Computed values

At the DFT-r2SCAN level, InAlAsSb (Pm) shows a min. As–1NN distance of 2.477 Å and a maximum first-shell As–neighbour separation r_max of 2.701 Å.

According to DFT-PBEsol, Ga4As3Sb (Cm) has a min. As–1NN distance of 2.430 Å and a maximum first-shell As–neighbour separation r_max of 2.493 Å.

At the DFT-PBEsol level, Ga4PAsSb2 (Cm) shows a min. As–1NN distance of 2.462 Å and a maximum first-shell As–neighbour separation r_max of 2.476 Å.